Simulation summary

(100)-oriented RhCs$_{2}$F$_{4}$Cl$_{2}$ surface (I4/mmm, no. 139), 13.8 Å film | HSE03 | magnetic moment: 0.11 μB/atom
Mn$_{3}$Ta$_{2}$Hf, film, in (110) orientation,, about 9 Å thick | DFT (r2SCAN) | magnetic moment: 0.55 μB/atom
BaLaCo2O5 (P4/mmm) | r2SCAN+rVV10 | magnetic moment: 0.65 μB/atom
GaPdU (P-62m, no. 189) | DFT (LDA) | magnetic moment: 0.67 μB/atom
(010)-oriented Cr$_{2}$FeSe$_{4}$ surface (C2/m, no. 12), 9.0 Å film | DFT (r2SCAN) | magnetic moment: 1.43 μB/atom
ScFeIrRh (F-43m), (110) surface, 4.4 Å film | DFT (r2SCAN) | magnetic moment: 1.06 μB/atom
trimanganese dinitride (Mn$_{3}$N$_{2}$), film, in (101) orientation,, about 11 Å thick, with Fe for the outermost Mn | hybrid DFT (HSE06) | magnetic moment: 1.80 μB/atom
VMo$_{2}$Se$_{6}$ (Cm, no. 8), ultrathin sheet, 1 layer | rVV10 | magnetic moment: 0.11 μB/atom
SnFeMnF$_{6}$ (C2, no. 5) | HISS | magnetic moment: 1.00 μB/atom
ZnNi$_{6}$Hf (P-6m2, no. 187) | WC | magnetic moment: 0.00 μB/atom
ReCsCl$_{6}$ (R-3, no. 148) | DFT (PBEsol) | magnetic moment: 0.25 μB/atom
plutonium oxide chloride (PuOCl) (P4/nmm, no. 129), (100) surface plane, 7.9 Å film | DFT (PBEsol) | magnetic moment: 1.67 μB/atom
(110)-oriented Pd$_{5}$Fe$_{3}$ surface (P4/mmm, no. 123), 5.7 Å film | DFT (r2SCAN) | magnetic moment: 1.44 μB/atom
(10-10)-oriented Co$_{2}$Rh$_{7}$ surface (P-31m, no. 162), 7.9 Å film | r2SCAN+rVV10 (remark: not the ground state) | magnetic moment: 0.89 μB/atom
LaMnTiGe2 (I-4m2) | BEEF-vdW (remark: doubtful) | magnetic moment: 0.33 μB/atom
iron diindium tetraselenide (FeIn$_{2}$Se$_{4}$) (I-42m, no. 121) | DFT (PBEsol) | magnetic moment: 0.57 μB/atom
cupric chromate (CuCrO$_{4}$) (Cmcm, no. 63) | DFT (PBEsol) | magnetic moment: 0.16 μB/atom
RbNdS2 (R-3m) | PBEsol+SOC | magnetic moment: 0.74 μB/atom
Cs2CrF6 (Fm-3m), (110) surface, 6.3 Å film | DFT (PBEsol) | magnetic moment: 0.22 μB/atom
Al$_{4}$CdMnO$_{8}$ (F-43m, no. 216) | DFT (r2SCAN) | magnetic moment: 0.36 μB/atom
(110)-oriented Co$_{4}$Fe surface (I4/m, no. 87), 13.2 Å film | r2SCAN+rVV10 | magnetic moment: 2.11 μB/atom
(001)-oriented CoSeS surface (P2$_{1}$3, no. 198), 5.6 Å film | DFT (r2SCAN) | magnetic moment: 0.33 μB/atom
Rh$_{3}$Ti$_{2}$, film, in (001) orientation,, about 8 Å thick, with Co for the outermost Rh | MS0 (remark: doubtful) | magnetic moment: 0.26 μB/atom
V$_{4}$O$_{2}$HF$_{7}$ (P1, no. 1) | hybrid DFT (HSE06) | magnetic moment: 0.57 μB/atom
NpSeO$_{5}$ (P2$_{1}$/m, no. 11), ultrathin sheet, 1 layer | HSE06+D3(BJ) | magnetic moment: 0.14 μB/atom
NiCsI$_{3}$ (P6$_{3}$/mmc, no. 194) | LDA+U+SOC (remark: not the ground state) | magnetic moment: 0.40 μB/atom
ZrNbMn2 (P4/mmm), (110) surface, 4.3 Å film | DFT (r2SCAN) | magnetic moment: 0.92 μB/atom
RhIr$_{8}$, film, in (100) orientation,, about 8 Å thick ({110} on the underlying cubic axes), with Co for the outermost Ir | LDA+SOC | magnetic moment: 0.73 μB/atom
U$_{2}$SbN$_{2}$ (P-3m1, no. 164) | DFT (r2SCAN) | magnetic moment: 0.64 μB/atom
AlFe$_{2}$Zr (Immm, no. 71) | hybrid DFT (HSE06) (remark: doubtful: the cells may be in different spin or electronic states, so their differences needn't come from the stated change) | magnetic moment: 1.30 μB/atom
Al$_{2}$Co$_{3}$Si (P4/mmm, no. 123) | DFT (PBEsol) | magnetic moment: 0.19 μB/atom
(010)-oriented CuNi$_{3}$ surface (C2/m, no. 12), 6.2 Å film | DFT (PBEsol) | magnetic moment: 0.46 μB/atom